DFT results

r²SCAN gives Zn at a substitutional site (Zn$_{\mathrm{C}}$) in cubic diamond (C) (neutral, 2 unpaired electrons) (remark: rough, as its spin state depends on the k-points) a d(Zn–C) to the closest C atom of 1.76 Å, a spring constant for stretching between zinc and the closest carbon atom of 26.9 eV/Å², a distance from Zn to each of its 2nd to 4th closest C neighbours of 1.82 Å and a bond-stretching force constant between zinc and each of its 2nd to 4th closest carbon atoms of 14.7 eV/Å².